Computed values

crystal & system & theory & remark & result \\
\hline
α-quartz SiO$_2$(0001) with a geminal silanol density of 9.7 nm⁻² & surface O atom (bonded to H and Si, and to Ga of the adsorbate; donating an H bond to O; 0.2 Å below the adsorbate-free surface's top heavy atom) beside intact adsorbed GaMe3, adsorbate coverage of 0.70 per nm² & r2SCAN on r2SCAN+rVV10 geometries & - & ground-state Bader charge of O -1.51 e; Bader atomic charge q(O) in the core-hole final state, hole charge counted -0.91 e \\
HfO$_2$($\bar{1}$11) (monoclinic, hydroxylated, 2.3 terminal OH nm⁻² + 2.3 bridging OH nm⁻²) & surface O atom (bonded to H, O and Hf; donating an H bond to F; 0.1 Å below the adsorbate-free surface's top heavy atom) beside reacted F2 (split into 2 × F (on Hf)), adsorbate coverage of 0.76 per nm² & r2SCAN on r2SCAN+rVV10 geometries & other products may be lower; less sure, as electrons probably drifted into a level that the hole pulls down & Bader atomic charge q(O) in the core-hole final state, hole charge counted -0.47 e \\